non-crystalline SiO2 with 4.1 surface OH groups per square nanometer, SiH3Cl adsorbed, 1.45 nm² of surface per supercell by r2SCAN+rVV10 (remark: one patch of a glass that a learned potential made; the slab has a lower form) → difference in cell dipole moment, after minus before adsorption (positive if its positive end points outward) 0.01 e Å, adsorption-energy ZPE correction 0.03 eV, harmonic-limit adsorption entropy at 250 °C, 1 bar -133 J/(mol K)